DFT results

formula	functional	remark	dissociation energy at 0 K [eV]
the gas-phase dissociation PCl⁺ → P + Cl⁺	ωB97M-V//ωB97X-D3(BJ)	not checked against measurements	7.39
Au⁻ + I dissociation channel of gas-phase AuI⁻	ωB97M-V//ωB97X-D3(BJ)	not checked against measurements; includes a large, rough spin-orbit shift	2.37